With r2SCAN+rVV10, we obtain for the BaAu2Sb2 (001) surface (space group P21/m) (top layer Ba, then Sb) a workfunction of 2.31 eV. Calculations on the (001) surface of ZrIrSi (space group Pnma) (ending in Ir over Si) with r2SCAN yield a mean in-plane tensile surface stress of 1.7 N/m. Calculations on a random solid solution of LaCu0.625Ga0.375O3 (space group R-3c) with r2SCAN yield a ΔEf of -2.51 eV per atom. Calculations on the Cu2CdSnSeS3 (010) surface (space group Cm) (top layer CuS, then CdSnSeS) with r2SCAN yield a mean in-plane tensile surface stress of 0.0 N/m. With r2SCAN+rVV10 with HSE06 band edges, we obtain for Ag vacancy in AgP15 (space group P-1) (in the growth that favours it most) a formation energy (EF = Eg/2) of 0.45 eV. Calculations on a N-on-In antisite (NIn) in luzonite-type In0.25Ga0.75N with r2SCAN with HSE06 band edges (remark: further charges may be stable) yield a zero-phonon line (ZPL) for electron capture at q = +2 of 1.47 eV, a structural relaxation energy after a defect of charge +2 captures an electron of 1.76 eV, an average phonon energy for electron capture in charge state +2 of 14 meV, a lower bound on the HR factor for electron capture at charge +2 of 124.8 and a classical barrier for electron capture by multiphonon emission at a center of charge +2 of 0.01 eV. Calculations on the Ba3Ta4O12 (310) surface (space group Im-3m) (top layer BaTa2O2, then 4 O and, on the other side, top layer 4 O, then Ba2Ta2O2) with r2SCAN yield a mean surface energy γ of 1.26 J m-2 and an average tensile surface stress (τ11 + τ22)/2 of 2.1 N/m. With r2SCAN+rVV10, we obtain for a neutral missing P atom (VP) in C2H5KN3O4PS (space group P-1) (P-rich) a formation energy before relaxation of 12.53 eV and a total magnetic moment change ΔM of 1 μB. With HSE06, we obtain for a N-on-Te substitution (NTe) in Cd3BeTe4 (space group I-42m) (remark: further charges may be stable) a transition level ε(+/−) measured from the VBM of 0.20 eV and a transition level ε(+/−) measured down from the CBM of 1.87 eV. Calculations on the ZnBe2Te3 (33-1) surface (space group Cc) (top layer ZnBe2Te3, then ZnBe2Te3, from the bulk band edges) with r2SCAN yield a valence band maximum below the vacuum level of 5.40 eV. With HSE06, we obtain for the Ag2CdSnSeS3 (111) surface (space group Cm) (top layer S, then Sn, from the bulk band edges) a valence band maximum below the vacuum level of 6.01 eV. Calculations on the SrPdF4 (112) surface (space group I4/mcm) (top layer F, then 2 F) with r2SCAN yield a computed surface electronic gap of 0.19 eV. Calculations on the Pb3P2S8 (100) surface (space group P213) (top layer S (out of 3 S), then S, Pb, 2 S (out of 3 S) and P, from the bulk band edges) with HSE06 yield an electron affinity χ of 3.47 eV. With r2SCAN, we obtain for the (010) surface of Gd2W4O15 (space group P-1) (ending in O over O and W) an offset of occupied surface levels above the VB edge of 0.77 eV and a mean in-plane tensile surface stress of -0.2 N/m. With r2SCAN with HSE06 band edges, we obtain for Be vacancy in MgBeSe2 (space group I-42d) (in the growth that favours it most) a formation energy (EF = Eg/2) of 1.12 eV. With r2SCAN+rVV10 with HSE06 band edges, we obtain for a C-on-O substitution (CO) in alpha-lead monoxide (space group P4/nmm) (in the growth that favours it most) (remark: further charges may be stable) a formation energy (EF = Eg/2) of 4.27 eV.